{"compound": "rhombohedral Y3O6B", "space_group": "R3c, No. 161", "method": "hybrid DFT (HSE06)", "enthalpy of formation [eV/atom]": -3.42}
{"compound": "orthorhombic CuK2P", "space_group": "Cmcm, No. 63", "method": "DFT (r2SCAN)", "mean atomic volume [A^3/atom]": 26.0}
{"compound": "CoNi3N", "space_group": "Pm-3m", "method": "DFT (r2SCAN)", "highest magnetic moment on any atom [Bohr magnetons]": 2.07, "magnetization [T]": 0.72, "unsigned degree of spin polarisation at E_F [%]": 69, "ferromagnetic stabilization energy relative to the lowest competing magnetic order [meV per magnetic atom]": 104}
{"compound": "rhombohedral MnCoLiF6", "space_group": "R3, No. 146", "method": "r²SCAN+U", "theoretical density [g/cm^3]": 3.82}